Simulation summary

| Compound | Space group | System | Method | Remark | Result |
|---|---|---|---|---|---|
| Ru_i in a-SiCN:H ([H] = 39 at.%) | - | net charge +2, Fermi energy at midgap, cell average over ground-state sites | DD-PBE0 on r2SCAN geometries | not checked against measurements; the glass is a bond-switching model; the glass settled further in some cells | solution energy (against a free Ru atom) -1.33 eV |
| bond-switching model of amorphous SiO$_{2}$ at normal density | - | one NH3 molecule, energetically preferred site in one glass model, centered 2.28 Å from the nearest atom of the unperturbed network, closest approach N–Si at 2.03 Å | r2SCAN+rVV10 | not checked against measurements; the glass is a bond-switching model | solution energy (from the free gas, negative if bound) -0.84 eV; zero-point correction to the solution energy 0.15 eV |
| an extra Ca atom in amorphous SiOₓ with x = 1.5 | - | charge +2, Fermi level at mid-gap, mean over cells' lowest sites | r2SCAN+rVV10 on r2SCAN geometries | not checked against measurements; the glass is a bond-switching model; the glass settled further in some cells | solution energy (against bulk Ca) -0.51 eV; solution energy (against a free Ca atom) -2.75 eV |
| pentatitanium trisilicide | P6$_{3}$/mcm | silver-for-titanium substitution, lowest-energy inequivalent site | PBEsol on r2SCAN geometries | not checked against measurements | solution energy (against bulk Ag and bulk Ti) 1.79 eV |
| organosilicate glass (SiCOH) with two methyl groups to three Si (modelled as Si27C18O45H54) | - | one H2 molecule, at one cell's lowest site, centred 2.87 Å from the nearest atom of the undisturbed glass, closest contact H to H 2.73 Å | r2SCAN on r2SCAN+rVV10 geometries | not checked against measurements; the glass is a bond-switching model | solution energy (from the free gas, negative if bound) -0.03 eV |
| scandium trialuminide | Pm$\bar{3}$m | copper-for-scandium substitution, element-rich limits at μ$_{i}$ = μ$_{i}$(pure element) or where a vacancy formation energy reaches zero, other compounds neglected | optB86b-vdW on r2SCAN geometries | not checked against measurements | solution energy (Al-rich, Cu from bulk Cu) 0.68 eV; solution energy (Sc-rich, Cu from bulk Cu) 2.59 eV |
| an extra Zn atom in porous organosilicate glass (SiCOH) with two methyl groups to three Si | - | charge +2, Fermi level at mid-gap, mean over cells' lowest sites | PBEsol on r2SCAN geometries | not checked against measurements; the glass is a bond-switching model | solution energy (against bulk Zn) 3.61 eV; solution energy (against a free Zn atom) 2.03 eV |
| PtAl2 | Fm-3m | N trapped at a vacancy of Pt, N next to 4 Al, including the vacancy's formation, N taken from N2 gas, removed Pt referred to the pure element | r2SCAN+rVV10 on rescaled r2SCAN geometries | not checked against measurements | solution energy (without zero-point energy) 2.22 eV; solution energy (with zero-point energy from r2SCAN) 2.22 eV |
| iridium | Fm$\bar{3}$m | chlorine in an interstitial position, Cl absorbed from Cl$_{2}$ gas into its preferred site, coordinated to 4 Ir | r2SCAN | not checked against measurements; the small cell strains the interstitial, raising its energy | solution energy (without zero-point energy) 8.26 eV; solution energy (with zero-point energy) 8.34 eV |
| cobalt | Fm$\bar{3}$m | boron in an interstitial position, ferromagnetic host, most favorable position, boron adjacent to 6 cobalt atoms, supplied by B$_{2}$H$_{6}$ giving off H$_{2}$ | r2SCAN on rescaled RPBE geometries | the same calculation in RPBE missed its lab check on heats of solution; this functional tends to overestimate metals' moments | solution energy (without zero-point energy) 1.45 eV; solution energy (with zero-point energy from RPBE) 1.12 eV |
| amorphous InGaZnO4 | - | one He atom, at one cell's lowest site, centred 1.35 Å from the nearest atom of the undisturbed glass, closest contact He to O 2.55 Å | r2SCAN on r2SCAN+rVV10 geometries | not checked against measurements; a learned potential made the glass; bonds of the glass change | solution energy (from the free gas, negative if bound) 0.32 eV |
| NiAl | Pm-3m | W on Al's site, rich limits set by the pure elements or spontaneous vacancies, ignoring other compounds | optB86b-vdW on r2SCAN geometries | not checked against measurements | solution energy (Ni-rich, W from bulk W) 1.02 eV; solution energy (Al-rich, W from bulk W) 2.08 eV |